Simulation summary

w-aluminium nitride, aluminum-site magnesium / DD-RSH-CAM (remark: this method missed its lab check on levels) / zero-phonon line energy E_ZPL for capture of an electron by the defect with charge 0: 5.08 eV / reorganization energy for electron capture by the q = 0 defect: 0.91 eV / average phonon energy for electron capture in charge state 0: 74 meV / lower bound on the HR factor for electron capture at charge 0: 12.3 / classical barrier for nonradiative electron capture in the 0 charge state: 4.74 eV / PL peak position for radiative electron capture by the 0 charge state: 4.16 eV